InGaZnO4 quenched into the amorphous state at 3 K ps⁻¹, O atom (bonded to 3 In; 2.91 Å from the defect) at interstitial H (charge -1; as H on metal; nearest metals In at 1.8 Å, Ga at 1.9 Å, Ga at 2.5 Å, Ga at 2.8 Å and In at 3.8 Å) by DFT-r2SCAN (remark: not checked against measurements; a learned potential made the glass; usually not the lowest form at this charge; includes a lasting rearrangement of the glass; without the cell's charged background, about 0.2 eV higher per unit of positive charge; with the core hole its sign may differ) -> initial-state O 1s binding-energy shift (relative to its element's mean in the defect-free film) -0.58 eV, initial-state O 1s binding-energy shift (relative to the same atom without the defect) -0.15 eV